formula  symmetry  system  theory  remark  result
Al5Co3Ti  Imm2, orthorhombic  -  PBEsol+DMFT  -  highest long-lived on-site d-electron moment in the paramagnetic (PM) phase 0.106 Bohr magnetons; largest unscreened (instantaneous) d-shell local moment 1.610 Bohr magnetons; m*/m_band 1.206
Hf3Ru4Sb  R-3m  -  SevenNet-0 (machine-learned potential)  -  min. optical phonon freq. at Γ (imag. as negative) 59.60 1/cm
GaZnFe4N2  P-6m2, hexagonal  -  r2SCAN meta-GGA  -  near-Fermi-level density of states (DOS, window half-width ≈ 0.2 eV) 0.423 states/eV per atom; degree of spin polarisation around EF -6.45 %; maximum spin magnetic moment on a single atom 2.708 Bohr magnetons
Bi3AsS2Te4  R3m, rhombohedral  -  HSE06+D3(BJ)  -  calculated Eg 0.61 eV
Cu2CdIn2Se5  Cm  -  MACE-MPA-0+D3(BJ) (machine-learned potential)  -  G_Hill 16.30 GPa; modulus of elasticity (Hill average) 44.63 GPa; ν (Hill average) 0.369; aggregate compressional wave velocity VP 3.712 km s⁻¹; isotropic aggregate VS 1.693 km s⁻¹; θD from the mean sound velocity 193.7 K
Pd12Ta  Im-3, cubic  -  r2SCAN meta-GGA  -  volume 15.6 Å³ per atom
MnGe4S5  I4, tetragonal  -  HISS  not the ground state  calculated Eg 1.81 eV
LaAsS4  I41/a, tetragonal  -  DFT (PBEsol)  -  G_Hill 19.40 GPa; modulus of elasticity (Hill average) 52.93 GPa; C11 99.24 GPa; C12 60.28 GPa; C13 45.83 GPa
SmCo2P2  I4/mmm  -1.6% uniaxial strain along [001]  BEEF-vdW  -  near-Fermi-level density of states (DOS, window half-width ≈ 0.2 eV) 1.571 states/eV per atom; degree of spin polarisation around EF 71.18 %; maximum spin magnetic moment on a single atom 5.392 Bohr magnetons; E(ε) − E(0) 0.787 meV per atom; σ_uniaxial (tensile > 0) -1.004 GPa
Al2CrNb3C2  P3m1, trigonal  -  PET-OMat-S (machine-learned potential)  -  G_Hill 104.3 GPa; modulus of elasticity (Hill average) 257.0 GPa; C11 289.1 GPa; C12 82.52 GPa; C13 109.7 GPa; C33 254.6 GPa
SrMnSn  P4/nmm  at 2 GPa  HSEsol  -  maximum spin magnetic moment on a single atom 4.288 Bohr magnetons
AlNi5Mn  P4/mmm, tetragonal  -  HSE06 hybrid DFT  not the ground state; doubtful: it relaxed to a cell whose proportions differ from the given one's by over 8%  ΔHf -0.08 eV per atom